First-principles data

At the LAK on r²SCAN geometries level, an O atom (bonded to 2 In and 2 Zn; 2.92 Å from the defect) at interstitial H (charge -1; as H on metal; nearest metals Zn at 1.8 Å, In at 1.9 Å, Ga at 2.6 Å, Zn at 2.7 Å and Ga at 3.4 Å) in underdense amorphous InGaZnO<sub>4</sub> of density 5.53 g/cm³ (remark: such values missed their lab check; a learned potential made the glass; usually not the lowest form at this charge) shows an oxygen-17 quadrupolar coupling C_Q of -2.80 MHz. At the r²SCAN level, an O atom (bonded to 3 In; 3.21 Å from the defect) at an O vacancy holding one H (charge +1; as H on metal; the missing O was bonded to 2 In and 1 Ga; nearest metals Ga at 2.0 Å, In at 2.4 Å, In at 2.7 Å, In at 3.1 Å and In at 3.3 Å) in amorphous In-Ga-Zn oxide (In:Ga:Zn = 10:1:1) (remark: such values missed their lab check; a learned potential made the glass) shows an oxygen-17 quadrupolar coupling C_Q of 3.73 MHz and an electric-field-gradient (EFG) asymmetry η of 0.75. At the HSE06 on r²SCAN geometries level, an O atom (bonded to 1 In, 2 Ga and 1 Zn at 1.89 to 2.26 Å) in amorphous In-Ga-Zn-O (In:Ga:Zn = 1:1:2) (sample 2, generated by quenching, no defect introduced) (remark: such values missed their lab check; a learned potential made the glass) shows an oxygen-17 quadrupolar coupling C_Q of 3.23 MHz. According to HSE06 on r²SCAN geometries, an O atom (bonded to 3 In and 1 Ga; 2.93 Å from the defect) at an O vacancy holding one H (charge +1; as H on metal; the missing O was bonded to 2 In and 1 Ga; nearest metals Ga at 1.8 Å, In at 2.6 Å, In at 2.6 Å, Ga at 2.9 Å and In at 3.6 Å) in amorphous oxide of In and Ga in the atomic ratio 3:1 (remark: such values missed their lab check; a learned potential made the glass) has an oxygen-17 quadrupolar coupling C_Q of 5.10 MHz. At the LAK on r²SCAN geometries level, an O atom (bonded to 2 In and 2 Zn at 1.98 to 2.26 Å) in amorphous In-Ga-Zn-O (In:Ga:Zn = 3:1:2) (sample 7, generated by quenching, no defect introduced) (remark: such values missed their lab check; a learned potential made the glass) shows an oxygen-17 quadrupolar coupling C_Q of 2.04 MHz. According to r²SCAN, an O atom (bonded to 3 In and 1 Ga; 3.14 Å from the defect) at interstitial H (charge -1; as H on metal; nearest metals In at 1.8 Å, In at 2.1 Å, Ga at 3.3 Å, Zn at 3.4 Å and In at 3.6 Å) in amorphous In-Ga-Zn-O (In:Ga:Zn = 2:2:1) (remark: such values missed their lab check; a learned potential made the glass; usually not the lowest form at this charge) has an oxygen-17 quadrupolar coupling C_Q of 1.73 MHz and an electric-field-gradient (EFG) asymmetry η of 0.59. At the LAK on r²SCAN geometries level, an O atom (bonded to 2 In and 1 Zn; 2.61 Å from the defect) at interstitial H (charge +1; as a hydroxyl; nearest metals Zn at 2.7 Å, In at 2.7 Å, In at 2.9 Å, Zn at 3.0 Å and In at 3.2 Å) in amorphous oxide of In and Zn in the atomic ratio 2:1 (remark: such values missed their lab check; a learned potential made the glass) shows an oxygen-17 quadrupolar coupling C_Q of 4.80 MHz.